DFT results

When Ge on Si's site next to interstitial F in alpha-quartz SiO2 (space group P3221) (charge -1, atom: O with 1 Si at 1.62 Å and 1 Ge at 1.79 Å, 1.8 Å from the defect) is calculated with PBEsol ΔSCF on r2SCAN geometries (remark: such values missed their lab check), the ΔE_B(O 1s) relative to the perfect crystal is -1.86 eV.
When an O atom (neighbours Ga at 1.86 Å (which has 5 O), Ga at 1.89 Å (4 O), Ga at 1.89 Å (4 O)) in am-Ga₂O₃ (quenched structure 3, no defects) is calculated with r2SCAN ΔSCF (remark: not checked against measurements; a learned potential made the glass), the ΔBE(O 1s) relative to the O mean in the defect-free film is 0.43 eV.